First-principles data

- NaInSiO₃ (Cc): a learned potential, on slabs that it relaxed and DFT didn't ⟨γ⟩_Wulff (MLIP-relaxed slabs, not DFT-relaxed) 0.60 J/m², Wulff area fraction of the main facet family from slabs relaxed with a machine-learning potential but not with DFT 33 %, flatness of the Wulff construction from slabs optimized with a machine-learned interatomic potential and not with DFT 1.31, equilibrium morphology elongation (slabs optimised with an ML potential, not with DFT) 1.45, sphericity of the equilibrium crystal shape from slabs relaxed with a machine-learning potential rather than DFT 0.88
- m-HfO₂, spin-paired calculation: DFT-r2SCAN ΔHf -3.80 eV per atom; vs measured: HfO2 (monoclinic, P21/c): formation enthalpy -1113 kJ/mol (298 K)